With transition-state theory on rev-vdW-DF2//r2SCAN+rVV10, we obtain for the reaction GeH3CH3(g) → GeH2CH3* + H* (dissociative adsorption) at facing atoms of two dimer rows (bare Si and bare Si) on 2×1-reconstructed clean Si(001) (surface supercell of 2.36 nm²) (remark: r2SCAN+rVV10 missed its lab check on barriers; a state with two lone dangling bonds may have a lower, spin-polarized form; the saddle may be that of another motion) a log10 r (r in s⁻¹ per free site), from the gas phase at 1 Torr and 600 °C of 4.1, a log10 r (r in s⁻¹ per free site), from the gas phase at 1 Torr and 800 °C of 3.6, a log10 r (r in s⁻¹ per free site), from the gas phase at 1 Torr and 1000 °C of 3.4, a log₁₀ of the first-order rate constant for reaction from the adsorbed state, in s⁻¹, at 400 °C of 11.5, a log₁₀ of the first-order rate constant for reaction from the adsorbed state, in s⁻¹, at 600 °C of 11.6 and a log₁₀ of the first-order rate constant for reaction from the adsorbed state, in s⁻¹, at 800 °C of 11.7.
With transition-state theory on r2SCAN+rVV10, we obtain for the etch step (*Ge)2(*GeF)GeF + H2O(g) → (*Ge)2GeF(OH) + *GeHF (H2O breaking the Ge-Ge dimer bond) on Ge(100)-(2×1), with one F on each dimer atom (1.28 nm² cell) (remark: this method missed its lab check on barriers) a log₁₀ of the barrier-crossing rate (s⁻¹ per free site) from the gas phase at 250 °C and 1 Torr of 2.1, a log₁₀ of the barrier-crossing rate (s⁻¹ per free site) from the gas phase at 600 °C and 1 Torr of 2.3, a base-10 logarithm of the first-order rate constant in s⁻¹ for reaction of the adsorbed reactant at 25 °C of 0.7, a base-10 logarithm of the first-order rate constant in s⁻¹ for reaction of the adsorbed reactant at 250 °C of 5.7 and a base-10 logarithm of the first-order rate constant in s⁻¹ for reaction of the adsorbed reactant at 600 °C of 8.4.
With transition-state theory on HSE06-D3(BJ)//r2SCAN+rVV10 with a CCSD(T) cluster correction, we obtain for the etch step H(g) → H (on the site's own Si), with the surface's N-Si parted (the first reaction of H• near the Si-N back bond (to *NH) of (*N)2(*NH)SiF) on β-Si<sub>3</sub>N<sub>4</sub>(0001) with a mixed termination of 6.0 NH and 6.0 F per nm² (in-plane cell area of 1.50 nm²) (remark: this method missed its lab check on barriers; a lower path may exist; another bond may react more easily; semilocal DFT tends to lower or remove radicals' barriers; the saddle may be that of another motion) a log₁₀ of the barrier-crossing rate (s⁻¹ per free site) from the gas phase at 25 °C and 1 Torr of -28.9, a log₁₀ of the barrier-crossing rate (s⁻¹ per free site) from the gas phase at 250 °C and 1 Torr of -14.6 and a log₁₀ of the barrier-crossing rate (s⁻¹ per free site) from the gas phase at 600 °C and 1 Torr of -7.0.
With transition-state theory on HSE06-D3(BJ)//r2SCAN+rVV10, we obtain for the etch step SF4(g) → 2 F (each on 1 In) + SF2 (on 1 P) (SF4 breaking its S-F bond) on adsorbate-free InP(110) (cell area 1.47 nm²) (remark: not checked against measurements; the saddle may be that of another motion) a log10 r (r in s⁻¹ per free site) from the gas phase at 1 Torr, 600 °C of 3.7, a log10 of the rate constant in reciprocal seconds for surmounting the barrier from the start of the path, at 25 °C of 9.2, a log10 of the rate constant in reciprocal seconds for surmounting the barrier from the start of the path, at 250 °C of 10.5 and a log10 of the rate constant in reciprocal seconds for surmounting the barrier from the start of the path, at 600 °C of 11.2.
With transition-state theory on rev-vdW-DF2//r2SCAN+rVV10, we obtain for the etch step (*O)2SiF2 + H(g) → (*O)SiHF2 + *O• (H• breaking the Si-O back bond, from the Si side) on α-quartz SiO<sub>2</sub>(0001) with 9.7 × 10¹⁴ F atoms/cm² (in-plane cell area of 1.44 nm²) (remark: r2SCAN+rVV10 missed its lab check on barriers; a lower path may exist; semilocal DFT tends to lower or remove radicals' barriers) a log₁₀ of the barrier-crossing rate (s⁻¹ per free site) from the gas phase at 25 °C and 1 Torr of -27.8, a log₁₀ of the barrier-crossing rate (s⁻¹ per free site) from the gas phase at 250 °C and 1 Torr of -13.5 and a log₁₀ of the barrier-crossing rate (s⁻¹ per free site) from the gas phase at 600 °C and 1 Torr of -6.0.
With transition-state theory on rev-vdW-DF2//r2SCAN+rVV10, we obtain for the reaction CH3(g) + H* → CH4(g) (abstraction by a radical) at a surface N atom on H-covered AlN(000-1) (H on three top atoms in four, 1.00 nm² cell) (remark: r2SCAN+rVV10 missed its lab check on barriers) a log10 of the barrier-crossing rate in s⁻¹ per vacant site from the gas phase at 1100 °C and 1 Torr of 4.0, a log10 of the barrier-crossing rate in s⁻¹ per vacant site from the gas phase at 1350 °C and 1 Torr of 4.2 and a log10 of the barrier-crossing rate in s⁻¹ per vacant site from the gas phase at 1600 °C and 1 Torr of 4.3.
Calculations on the reaction PH3(g) → PH2* + H* (dissociative adsorption; PH2 goes to the B atom and H to the Ge atom) at the two atoms of one dimer (bare Ge and bare B) on 2×1-reconstructed clean Ge(001) (surface supercell of 2.56 nm²) with transition-state theory on RPBE//r2SCAN+rVV10 (remark: r2SCAN+rVV10 missed its lab check on barriers) yield a log10 r (r in s⁻¹ per free site), from the gas phase at 1 Torr and 400 °C of 1.4, a log10 r (r in s⁻¹ per free site), from the gas phase at 1 Torr and 500 °C of 1.5, a log₁₀ of the first-order rate constant for reaction from the adsorbed state, in s⁻¹, at 300 °C of 6.6, a log₁₀ of the first-order rate constant for reaction from the adsorbed state, in s⁻¹, at 400 °C of 7.5 and a log₁₀ of the first-order rate constant for reaction from the adsorbed state, in s⁻¹, at 500 °C of 8.3.
With transition-state theory on ωB97M-V//r2SCAN+rVV10, we obtain for the reaction SiH4(g) + H* → SiH3* + H2(g) (exchange with a surface group; the molecule's Si atom gives one of its own H atoms to the leaving group, and takes the surface's) at a surface Si atom on H-covered 3C-SiC(001) 2×1 surface (surface supercell of 1.52 nm²) (remark: not checked against measurements) a log10 r (r in s⁻¹ per free site), from the gas phase at 1 Torr and 1100 °C of -2.5, a log10 r (r in s⁻¹ per free site), from the gas phase at 1 Torr and 1350 °C of -1.1 and a log10 r (r in s⁻¹ per free site), from the gas phase at 1 Torr and 1600 °C of -0.1.